{"formula": "orthorhombic Mg₂SiO₄", "sg": "No. 36", "case": "Te_Mg (4-fold site), 1 out of 20", "xc": "HSE06 hybrid DFT", "cell length a [Å]": 2.776, "unit cell dimension b [Å]": 9.420, "lattice parameter c [Å]": 9.526, "volumetric strain based on volume per atom [%]": 2.910}
{"formula": "orthorhombic Ba₂InGaO₅", "sg": "No. 46", "case": "Ge_Ga, 1 out of 4", "xc": "GGA-PBEsol", "cell length a [Å]": 15.74, "unit cell dimension b [Å]": 6.136, "lattice parameter c [Å]": 5.912, "average nearest-neighbor distance at the 4-coordinate dopant site [Å]": 1.785, "volumetric strain based on volume per atom [%]": 2.190}
{"formula": "HgBiAs", "case": "thin (112̄0)-oriented layer, thickness t ≈ 8 Å", "xc": "GGA-PBEsol", "cell length a [Å]": 6.260, "unit cell dimension b [Å]": 6.934, "mean nearest-neighbor separation [Å]": 2.774, "thickness excluding van der Waals radii [Å]": 7.125}
{"formula": "kyanite (Al₂SiO₅)", "case": "Ru_Al (site 1 of 4), 1 out of 8", "xc": "HSE06 hybrid DFT", "cell length a [Å]": 5.634, "unit cell dimension b [Å]": 7.196, "lattice parameter c [Å]": 7.863, "average nearest-neighbor distance at the 6-coordinate dopant site [Å]": 2.020, "volumetric strain based on volume per atom [%]": 2.388}